crystal  space group  system  method  result  experiment
SZn  No. 194  -  WC  calculated bandgap energy 0.46 eV  SZn (β, F-43m): band gap = 3.6 eV (0 K)
GaP2Sb  No. 115  -  PBEsol+D3(BJ)  cell volume per atom 23.6 Å³ per atom  -
AlN4Sc3  No. 12  -  DFT (PBEsol)  cell volume per atom 10.5 Å³ per atom  -
Al3LuO6  No. 146  -0.8% [1-100] uniaxial strain  r2SCAN meta-GGA  electron effective mass 0.40 m_0  -